Simulation summary

| Compound | Space group | Functional | Remark | ΔEf [eV/atom] |
|---|---|---|---|---|
| NbTiO₄ | Cmmm | SevenNet-l3i5 (machine-learned potential) | - | -2.71 |
| Cd₂Ca₂SbAsI₂ | Fmm2 | WC | - | -0.68 |
| InGa5PSb5 | Pmm2 | GGA-PBEsol | - | -0.11 |
| Pd₂KCs₃Cl₈ | Fmmm | PET-OMAD-S (machine-learned potential) | - | -1.44 |
| Co₆Rh₄PtIr | P1 | r2SCAN+rVV10 | doubtful: it includes the strain energy of another functional's geometry | -0.01 |
| Sc2InN3 | C2/m | PET-MAD-S 1.6 (machine-learned potential) | - | -1.44 |
| WMoNb₂S₄Se₄ | Pm | rVV10 | - | -0.84 |
| Nb₂GeSe | Imm2 | GGA-PBE | - | -0.52 |